When a surface N atom (bonded to 3 Al, and to Al of the adsorbate; level with the adsorbate-free surface's top heavy atom) beside intact adsorbed AlEt3 on clean (10$\bar{1}$0)-oriented AlN surface (coverage = 1.08/nm2) is calculated with HSE06 ΔSCF on r2SCAN+rVV10 geometries (remark: its lab check passed, but had no case like this; partly dissociated, with a bond stretched by over 18%; at best metastable, as a reacted form is lower), the core-level N 1s binding energy (from the vacuum level of the adsorbate-free surface, calibrated to one measured line) is 401.15 eV and the core-level N 1s binding-energy shift (relative to the substrate's own line) is 0.03 eV.

When CH$_3$CH$_2$I* → C$_2$H$_5$* + I* on Ru(0001) already carrying 9.8 × 10¹⁴ O adatoms/cm² (supercell area of 1.02 nm²) is calculated with harmonic transition-state theory on RPBE//rev-vdW-DF2 (remark: the layer rearranges into a higher form than its reference, and a lower one may exist; a structure isn't fully relaxed), the log10 of the backward rate constant in s⁻¹ (300 °C, per site at unit coverages) is 7.3.

We ran HSE06 (partly with r2SCAN force constants) + T-matrix and Boltzmann transport on interstitial P in MgO in Fm-3m (charge -1, no free-carrier scattering, 1e20 defects/cm³) (remark: the same calculation in r2SCAN missed its lab check on dopants that give free carriers; the defect's scattering is probably a little low) and found that its lattice thermal conductivity at 300 K (free paths limited by boundaries to 20 nm) is 13.4 W/(m K), its lattice thermal conductivity at 300 K (free paths limited by boundaries to 100 nm) is 19.0 W/(m K) and its lattice thermal conductivity at 300 K (free paths limited by boundaries to 1000 nm) is 24.7 W/(m K).

We ran transition-state theory on r2SCAN+rVV10 on the reaction O-Zr(C5H5)(NMe2)2* + NH3 → O-Zr(NH2)(NMe2)2* + CpH (co-reactant's ligand exchange; following O-H* + ZrCp(NMe2)3 → O-Zr(C5H5)(NMe2)2* + HNMe2; the grafted Zr is bonded to one O of the surface) on α-cristobalite SiO$_2$(101) surface with 4.9 single silanol groups/nm² (cell area 1.63 nm²) (remark: this method missed its lab check on barriers; a barrierless path may exist; a higher saddle may lie on the way; the products lie above the transition state) and found that its log10 of the rate constant of crossing the barrier in s⁻¹ (from the adsorbed state, 300 °C) is 0.3 and its log10 of the rate constant of crossing the barrier in s⁻¹ (from the adsorbed state, 400 °C) is 2.2.

We ran RPBE//rev-vdW-DF2 on the TiSi$_2$(131) surface step SiBrI$_3$(ad) → SiBrI$_2$(ad) + I(ad) (Strukturbericht C54, Si/Ti-terminated, cell edges a < b < c) (remark: it probably has a faster way to split; an earlier saddle may be higher; a reactant or product has no intact minimum; further bonds break past the saddle) and found that its energy of the transition state relative to the gas-phase reactant is -1.31 eV.

We ran rev-vdW-DF2 on the band of the wag of NH2 bonded to Hf and Si (one mode per cell) at the reacting site after the step N-Hf(NH2)(NEtMe)2* + NH3 → N-Hf(NH2)2(NEtMe)* + HNEtMe (earlier: Hf(NEtMe)4 binds at N-H and loses NEtMe as HNEtMe, then NH3 replaces the grafted group's NEtMe with NH2, releasing HNEtMe) on β-Si$_3$N$_4$(0001) covered with NH$_2$ (6.0 nm⁻²) and NH (6.0 nm⁻²) (1.5 nm² surface cell) (remark: not checked against measurements; the product may have lower forms) and found that its infrared intensity (per cell, field normal to the surface) is 43 km/mol.

We ran r2SCAN+rVV10 on the removal of one surface atom as CO(g) on diamond(111), with one H on each top C atom, after adsorbing 2.3 O per nm² (0.88 nm² supercell) (remark: not checked against measurements; an upper bound) and found that its removal energy (at the easiest site found, with any ligands taken from the surface) is 4.99 eV.

When the decomposition of surface-bound CH$_3$OH to surface-bound CH$_3$O and H on Mo(110) with 3.6 coadsorbed PF$_3$ per nm² (supercell area of 1.12 nm²) is calculated with harmonic transition-state theory on rev-vdW-DF2 (remark: this method missed its lab check on clean surfaces' barriers; any barrier to entering the layer is left out), the log10 of the reaction probability per collision from the gas (300 °C, if the layer doesn't block it) is 0.0.

We ran PW6B95-D3(BJ)//ωB97X-D3(BJ) on the gas-phase ligand exchange Rh(EtCp)(chd) + AlCl3 → Rh(chd)Cl + Al(EtCp)Cl2 (chd: 1,3-cyclohexadiene) (remark: not checked against measurements) and found that its reaction enthalpy at 298 K is 124.6 kJ/mol.

We ran rev-vdW-DF2 on a 2-atom indium cluster supported on the bare (10$\bar{1}$0) surface of wurtzite ZnO (adsorbed without reacting with the surface) (remark: the same calculation in r2SCAN+rVV10 missed its lab check; the heaped form may be barely stable, or a saddle) and found that its energy of the heaped or upright form less the flat-lying form is 1.06 eV.

We ran harmonic transition-state theory on optB88-vdW//rev-vdW-DF2 on the decomposition of surface-bound O$_3$ to surface-bound O$_2$ and O on Rh(111) with 9.9 coadsorbed CO per nm² (supercell area of 1.01 nm²) (remark: the same calculation in rev-vdW-DF2 missed its lab check on clean surfaces' barriers) and found that its log10 of the backward rate constant in s⁻¹ (300 °C, per site at unit coverages) is -3.3 and its log10 of the reaction probability per collision from the gas (300 °C, if the layer doesn't block it) is 0.0.

When Zn-Ge co-doped wurtzite GaN with 8.33% Zn and 8.33% Ge on the cation sites (zero external stress, single Ga$_{40}$Zn$_4$Ge$_4$N$_{48}$ SQS cell, lowest-lying free (unconstrained) switching path found, 48-f.u. cell) is calculated with r2SCAN+rVV10 (remark: not checked against measurements), the switching barrier is 114.0 meV per formula unit.

We ran harmonic transition-state theory on rev-vdW-DF2 on CHCHCCHCCH* + O* -> CHCHCCHCC* + OH* on Ir (100) (remark: this method missed its lab check on barriers) and found that its log10 of the forward rate constant in s⁻¹ (200 °C, per site at unit coverages) is 1.8, its log10 of the forward rate constant in s⁻¹ (300 °C, per site at unit coverages) is 3.8, its log10 of the forward rate constant in s⁻¹ (400 °C, per site at unit coverages) is 5.2 and its log10 of the backward rate constant in s⁻¹ (300 °C, per site at unit coverages) is 5.0.

When a C–F defect pair (C$_\text{S}$–F$_\text{S}$) in 2H-MoS$_2$ in P6$_3$/mmc, hexagonal (2H polytype, at the measured lattice, charge 0, C3v symmetry, local vibrational mode: the 2nd highest of 2, 2-fold degenerate) is calculated with r²SCAN, the share of the mode's kinetic energy (on the defect's C) is 0.93.

When one He atom in Na$_2$Si$_2$O$_5$ in the amorphous state (most stable site in a single supercell, center 2.31 Å from the nearest unperturbed host atom, shortest guest–host distance d(He–Na) = 2.35 Å) is calculated with PBE0-D3(BJ) on r2SCAN+rVV10 geometries (remark: not checked against measurements; a learned potential made the glass), the solution energy (from the free gas, negative if bound) is 0.02 eV.

We ran PBEsol ΔSCF on HSE06 geometries on a Si atom (bonded to 3 N at 1.80 to 2.12 Å; 3.4 Å from the defect's centre; 6.3 Å into the amorphous Si3N4 from the other interface) at an N vacancy (charge -2; spin moment 1 μB; 4.6 Å into the amorphous Si3N4 from the interface) in a stack of SiO$_2$/Si$_3$N$_4$ (remark: atoms' shifts narrowly missed their lab check; one small model of the interface; atoms move off their sites; the frozen core made Si's shifts 12% too large in test molecules) and found that its initial-state part of the Si 2p shift (relative to the same atom without the defect) is -2.17 eV and its final-state (screening) part of the Si 2p shift (relative to the same atom without the defect) is -0.23 eV.

When a Si dangling bond (backed by three O) with Sb in place of the Si near the interface of SiO2 on Si0.75Ge0.25(110) strained to Si (at a depth of 4.3 Å in amorphous SiO$_2$ from interface 2) is calculated with r²SCAN (remark: one site in one model; not checked against measurements), the passivation reaction energy (negative if exothermic) exchanging atoms with rhombohedral Sb and Si (Fermi level at mid-gap of Si0.75Ge0.25) is 1.65 eV.

When gaseous CHF2I (name: difluoroiodomethane) is calculated with G0W0@ωB97X-D3(BJ)//ωB97X-D3(BJ), the binding energy of occupied level 1 (counted from the highest, with levels of like energy grouped) is 10.4 eV, the binding energy of occupied level 2 (counted from the highest, with levels of like energy grouped) is 10.4 eV, the binding energy of occupied level 3 (counted from the highest, with levels of like energy grouped) is 12.4 eV, the binding energy of occupied level 4 (counted from the highest, with levels of like energy grouped) is 15.5 eV, the binding energy of occupied level 5 (counted from the highest, with levels of like energy grouped) is 15.6 eV and the binding energy of occupied level 6 (counted from the highest, with levels of like energy grouped) is 16.3 eV.

When a Zn-on-Sn substitution (Zn$_\text{Sn}$) in rutile SnO$_2$ in P4$_2$/mnm, tetragonal (charge -1, spin 1/2, about Cs symmetry, nucleus: Sn with 6 O at 2.00 to 2.13 Å, 2.13 Å from the atom with the most spin) is calculated with PBEsol on HSE06 geometries (remark: the isotropic part lacks core polarization), the isotropic ¹¹⁹Sn hyperfine coupling a is 159 MHz and the axial ¹¹⁹Sn hyperfine coupling b (A∥ = a + 2b) is 3.49 MHz.

When the gas-phase dissociation IrCp(N2) → Ir(N2) + Cp is calculated with CCSD(T)//ωB97X-D3(BJ) (remark: not checked against measurements), the bond dissociation energy at 0 K is 3.57 eV.

We ran r²SCAN on one C atom captured by the Co monovacancy in cubic CoTi in Pm$\bar{3}$m, cubic (C adjacent to 2 Co and 4 Ti) (remark: not checked against measurements; run without spin, though r2SCAN and PBEsol would make the crystal ferromagnetic; a site further from the vacancy may bind it more) and found that its binding energy of interstitial C to the vacancy (positive if they attract, without zero-point energy) is -0.05 eV and its binding energy of interstitial C to the vacancy (positive if they attract, with zero-point energy) is -0.05 eV.

We ran GGA-PBEsol on an SnS-type monolayer of SnSiSe2 (Si and Se above, Sn and Se below) (in a form with no polar shift, on the polar form's lattice) (remark: not checked against measurements; the gap closes away from the polar form, so it's sensitive to the k-mesh) and found that its energy relative to the polar form is 147.55 meV per 4-atom cell.

We ran PBEsol ΔSCF on r2SCAN geometries on a Cd–vacancy defect pair (Cd$_\text{Ga}$–V$_\text{N}$) in alpha-GaN (charge 0, atom: Ga with 3 N at 1.93 to 1.94 Å, 2.0 Å from the defect) (remark: such values missed their lab check, which had only other elements) and found that its core-level Ga 2p binding-energy shift (relative to the perfect crystal) is 0.29 eV.

When a F–Sc defect pair (F$_\text{O}$–Sc$_\text{Hf}$) in monoclinic HfO$_2$ (charge +1, spin 1/2, on the O site with 3 Hf at a mean 2.08 Å, about C1 symmetry, nucleus: F with 2 Hf at 2.15 to 2.27 Å and 1 Sc at 2.19 Å, part of the defect, 2.78 Å from the atom with the most spin) is calculated with HSE, the net spin on the atom (in its Voronoi cell) is 0.006 electrons and the net p spin on the atom (in its PAW sphere) is 0.005 electrons.